With DFT (PBEsol), we obtain for Zr₂CO (space group R-3m) (+0.5% uniaxial strain along [0001]) a resistivity times mean free path, ρλ (in the basal plane) of 9.017 10⁻¹⁶ Ω m², a resistivity times mean free path, ρλ (along c) of 23.77 10⁻¹⁶ Ω m², an energy relative to the unstrained cell of 0.207 meV/atom and a uniaxial stress, positive in tension of 1.194 GPa.
Calculations on ScRh2Cu (space group P4/mmm) with r2SCAN meta-GGA yield a resistivity times mean free path, ρλ (in the basal plane) of 6.461 10⁻¹⁶ Ω m² and a resistivity times mean free path, ρλ (along c) of 9.703 10⁻¹⁶ Ω m².
Calculations on RuAl (space group I41/amd) (on the lattice of RuPt) with DFT (PBEsol) yield a resistivity times mean free path, ρλ (in the basal plane) of 8.260 10⁻¹⁶ Ω m² and a resistivity times mean free path, ρλ (along c) of 9.902 10⁻¹⁶ Ω m².
With DFT (PBEsol), we obtain for InBSb₂ (space group P-4m2) (+1.6% uniaxial strain along [001], other dimensions held) a resistivity times mean free path, ρλ (in the basal plane) of 80.33 10⁻¹⁶ Ω m², a resistivity times mean free path, ρλ (along c) of 95.94 10⁻¹⁶ Ω m², an energy relative to the unstrained cell of 2.148 meV/atom and a uniaxial stress, positive in tension of 1.655 GPa.
With r2SCAN meta-GGA, we obtain for TiHfSb (space group I4mm) a resistivity times mean free path, ρλ (in the basal plane) of 19.46 10⁻¹⁶ Ω m² and a resistivity times mean free path, ρλ (along c) of 9.925 10⁻¹⁶ Ω m².
With DFT (PBEsol), we obtain for La₂Cu₂GeGa (space group P-6m2) a resistivity times mean free path, ρλ (in the basal plane) of 14.44 10⁻¹⁶ Ω m², a resistivity times mean free path, ρλ (along c) of 23.05 10⁻¹⁶ Ω m², a Poisson's ratio (Hill average) of 0.331, a longitudinal speed of sound in a polycrystal of 4.086 km/s, a transverse speed of sound in a polycrystal of 2.053 km/s and an elastic Debye temperature of 246.4 K.
Calculations on BaZn₂GeAl (space group I4mm) with DFT (PBEsol) yield a resistivity times mean free path, ρλ (in the basal plane) of 17.32 10⁻¹⁶ Ω m², a resistivity times mean free path, ρλ (along c) of 20.27 10⁻¹⁶ Ω m², a Poisson's ratio (Hill average) of 0.232, a longitudinal speed of sound in a polycrystal of 4.354 km/s, a transverse speed of sound in a polycrystal of 2.573 km/s and an elastic Debye temperature of 306.4 K.
Calculations on TaNiRhZn (space group I-4m2) (on the lattice of TaIrRhZn) with r2SCAN meta-GGA (remark: doubtful: two programs disagree under PBEsol) yield a resistivity times mean free path, ρλ (in the basal plane) of 25.70 10⁻¹⁶ Ω m².
With r2SCAN meta-GGA, we obtain for YScRuAg (space group P4mm) a resistivity times mean free path, ρλ (in the basal plane) of 16.67 10⁻¹⁶ Ω m² and a resistivity times mean free path, ρλ (along c) of 9.075 10⁻¹⁶ Ω m².
Calculations on PtIn (space group P6₃/mmc) with DFT (PBEsol) yield a resistivity times mean free path, ρλ (in the basal plane) of 10.43 10⁻¹⁶ Ω m² and a resistivity times mean free path, ρλ (along c) of 19.88 10⁻¹⁶ Ω m².
With DFT (PBEsol), we obtain for BaSc2O2 (space group I4/mmm) a resistivity times mean free path, ρλ (in the basal plane) of 47.24 10⁻¹⁶ Ω m², a resistivity times mean free path, ρλ (along c) of 35.81 10⁻¹⁶ Ω m², a Poisson's ratio (Hill average) of 0.253, a longitudinal speed of sound in a polycrystal of 4.307 km/s, a transverse speed of sound in a polycrystal of 2.475 km/s and an elastic Debye temperature of 285.3 K.
Calculations on AuPd (space group P-6m2) with r2SCAN meta-GGA yield a resistivity times mean free path, ρλ (in the basal plane) of 7.678 10⁻¹⁶ Ω m² and a resistivity times mean free path, ρλ (along c) of 17.82 10⁻¹⁶ Ω m².
Calculations on TiWGe (space group I4mm) with r2SCAN meta-GGA yield a resistivity times mean free path, ρλ (in the basal plane) of 22.10 10⁻¹⁶ Ω m² and a resistivity times mean free path, ρλ (along c) of 16.15 10⁻¹⁶ Ω m².
Calculations on SrCaAuGa (space group R3m) with r2SCAN meta-GGA yield a resistivity times mean free path, ρλ (in the basal plane) of 18.57 10⁻¹⁶ Ω m² and a resistivity times mean free path, ρλ (along c) of 18.94 10⁻¹⁶ Ω m².
Calculations on LaHfCu₂ (space group P4/mmm) (on the lattice of LaHfRh2) with r2SCAN meta-GGA yield a resistivity times mean free path, ρλ (in the basal plane) of 8.620 10⁻¹⁶ Ω m² and a resistivity times mean free path, ρλ (along c) of 12.92 10⁻¹⁶ Ω m².
Calculations on Hf₄AlP (space group I422) with DFT (PBEsol) yield a resistivity times mean free path, ρλ (in the basal plane) of 30.66 10⁻¹⁶ Ω m², a resistivity times mean free path, ρλ (along c) of 16.66 10⁻¹⁶ Ω m², a Poisson's ratio (Hill average) of 0.232, a longitudinal speed of sound in a polycrystal of 4.732 km/s, a transverse speed of sound in a polycrystal of 2.796 km/s and an elastic Debye temperature of 349.7 K.
With r2SCAN meta-GGA, we obtain for IrRh2Zn (space group I-4m2) a resistivity times mean free path, ρλ (in the basal plane) of 9.426 10⁻¹⁶ Ω m² and a resistivity times mean free path, ρλ (along c) of 13.61 10⁻¹⁶ Ω m².
Calculations on Sc₂HfZnN (space group P4/mmm) with DFT (PBEsol) yield a resistivity times mean free path, ρλ (in the basal plane) of 23.69 10⁻¹⁶ Ω m², a resistivity times mean free path, ρλ (along c) of 15.16 10⁻¹⁶ Ω m², a Poisson's ratio (Hill average) of 0.201, a longitudinal speed of sound in a polycrystal of 6.096 km/s, a transverse speed of sound in a polycrystal of 3.728 km/s and an elastic Debye temperature of 483.0 K.
Calculations on La₂Ir (space group P-3m1) with DFT (PBEsol) yield a resistivity times mean free path, ρλ (in the basal plane) of 17.56 10⁻¹⁶ Ω m² and a resistivity times mean free path, ρλ (along c) of 18.48 10⁻¹⁶ Ω m².
Calculations on La2RuCuC (space group P4/mmm) with DFT (PBEsol) yield a resistivity times mean free path, ρλ (in the basal plane) of 18.32 10⁻¹⁶ Ω m², a resistivity times mean free path, ρλ (along c) of 10.61 10⁻¹⁶ Ω m² and a Poisson's ratio (Hill average) of 0.334.
With r2SCAN+rVV10, we obtain for MgScPt (space group I4mm) (on the lattice of MgScNi) a resistivity times mean free path, ρλ (in the basal plane) of 12.01 10⁻¹⁶ Ω m² and a resistivity times mean free path, ρλ (along c) of 9.148 10⁻¹⁶ Ω m².
Calculations on HfLiZn (space group P-6m2) (on the lattice of HfCuZn) with DFT (PBEsol) yield a resistivity times mean free path, ρλ (in the basal plane) of 12.93 10⁻¹⁶ Ω m² and a resistivity times mean free path, ρλ (along c) of 6.636 10⁻¹⁶ Ω m².
Calculations on LaRu2SiAs (space group I4mm) with DFT (PBEsol) yield a resistivity times mean free path, ρλ (in the basal plane) of 23.56 10⁻¹⁶ Ω m², a resistivity times mean free path, ρλ (along c) of 9.289 10⁻¹⁶ Ω m², a Poisson's ratio (Hill average) of 0.248, a longitudinal speed of sound in a polycrystal of 5.514 km/s, a transverse speed of sound in a polycrystal of 3.191 km/s and an elastic Debye temperature of 404.7 K.
Calculations on ZrNi2Cu (space group P4/mmm) (on the lattice of TiNi2Cu) with r2SCAN meta-GGA yield a resistivity times mean free path, ρλ (in the basal plane) of 12.42 10⁻¹⁶ Ω m² and a resistivity times mean free path, ρλ (along c) of 26.82 10⁻¹⁶ Ω m².
Calculations on ZnAgCu (space group P3m1) with r2SCAN+D3(BJ) yield a resistivity times mean free path, ρλ (in the basal plane) of 8.421 10⁻¹⁶ Ω m² and a resistivity times mean free path, ρλ (along c) of 7.939 10⁻¹⁶ Ω m².
With DFT (PBEsol), we obtain for LaAg₂Al₃ (space group P6/mmm) a resistivity times mean free path, ρλ (in the basal plane) of 16.44 10⁻¹⁶ Ω m², a resistivity times mean free path, ρλ (along c) of 21.85 10⁻¹⁶ Ω m², a Poisson's ratio (Hill average) of 0.265, a longitudinal speed of sound in a polycrystal of 5.073 km/s, a transverse speed of sound in a polycrystal of 2.867 km/s and an elastic Debye temperature of 353.2 K.
Calculations on Sr₂CaZn (space group P4mm) with r2SCAN meta-GGA yield a resistivity times mean free path, ρλ (in the basal plane) of 22.50 10⁻¹⁶ Ω m² and a resistivity times mean free path, ρλ (along c) of 20.47 10⁻¹⁶ Ω m².
Calculations on TaAuPtNi (space group I-4m2) with r2SCAN+rVV10 yield a resistivity times mean free path, ρλ (in the basal plane) of 12.26 10⁻¹⁶ Ω m² and a resistivity times mean free path, ρλ (along c) of 30.04 10⁻¹⁶ Ω m².
Calculations on Au₂InSn (space group I-4m2) (on the lattice of Au2PdSn) with DFT (PBEsol) yield a resistivity times mean free path, ρλ (in the basal plane) of 8.367 10⁻¹⁶ Ω m² and a resistivity times mean free path, ρλ (along c) of 8.929 10⁻¹⁶ Ω m².
Calculations on Ca₄MgAg (space group P4/mmm) with DFT (PBEsol) yield a resistivity times mean free path, ρλ (in the basal plane) of 13.49 10⁻¹⁶ Ω m², a resistivity times mean free path, ρλ (along c) of 17.14 10⁻¹⁶ Ω m², a Poisson's ratio (Hill average) of 0.276, a longitudinal speed of sound in a polycrystal of 4.108 km/s, a transverse speed of sound in a polycrystal of 2.287 km/s and an elastic Debye temperature of 240.0 K.
With r2SCAN meta-GGA, we obtain for Sr₂PdAl (space group R3m) a resistivity times mean free path, ρλ (in the basal plane) of 15.35 10⁻¹⁶ Ω m² and a resistivity times mean free path, ρλ (along c) of 25.32 10⁻¹⁶ Ω m².
With DFT (PBEsol), we obtain for SrZn₂InSi (space group I4mm) a resistivity times mean free path, ρλ (in the basal plane) of 17.62 10⁻¹⁶ Ω m², a resistivity times mean free path, ρλ (along c) of 47.77 10⁻¹⁶ Ω m², a Poisson's ratio (Hill average) of 0.238, a longitudinal speed of sound in a polycrystal of 4.410 km/s, a transverse speed of sound in a polycrystal of 2.587 km/s and an elastic Debye temperature of 310.6 K.